rev-vdW-DF2//r2SCAN+rVV10 gives MeSH adsorbed on hydroxylated monoclinic ZrO2(-111), with 4.5 bridging OH per nm² (coverage 0.75 per nm², intact) (remark: not checked against measurements; at best metastable, as a reacted form is lower in r2SCAN+rVV10) a ΔE_ads (negative means binding) of -0.78 eV.
DFT (r2SCAN) predicts that substitutional cobalt on the silicon site (Co_{Si}) in 4H-SiC [P63mc, No. 186] (hexagonal Si site, spin moment 1 μB in charge state 0 and 2 μB in charge state -1, metastable in charge state -1) (remark: such barriers missed their lab check, and real ones can be far lower) has a Marcus barrier for electron capture in charge state 0 of 0.78 eV and an activation barrier for capture of a hole at charge -1, Marcus model of 0.65 eV.